crystal & symmetry & theory & remark & net magnetic moment [μB per atom] \\
\hline
Li$_{2}$Mg$_{2}$Ga$_{5}$Al & R3m & DFT (r2SCAN) & - & 0.00 \\
SrZn$_{2}$Ge$_{2}$O$_{7}$ & C2/c & DFT (r2SCAN) & - & 0.00 \\
PtSbS & Pca2$_{1}$ & DFT (r2SCAN) & - & 0.00 \\
TlCaF3 & C2/m & r²SCAN+rVV10 & - & 0.00 \\
LuCo$_{4}$B$_{4}$ & P4$_{2}$/nmc & DFT (r2SCAN) & - & 0.00 \\
PdP4S5 & P42/mnm & DFT (r2SCAN) & - & 0.00 \\
SrAu2O4 & I41/a & DFT (r2SCAN) & - & 0.00 \\
BiInO3 & Pna21 & hybrid DFT (HSE06) & - & 0.00 \\
MgCu2Si & P63/mmc & DFT (r2SCAN) & - & 0.00 \\
ordered InTe$_{0.5}$Se$_{0.5}$ & P6$_{3}$mc & hybrid DFT (HSE06) & - & 0.00 \\
Ba$_{2}$Pt$_{2}$I & P6$_{3}$/mmc & r²SCAN+rVV10 & the magnetic order is undecided & 0.04 \\
TlLaCd$_{3}$Se$_{5}$ & P3m1 & r²SCAN+rVV10 & - & 0.00 \\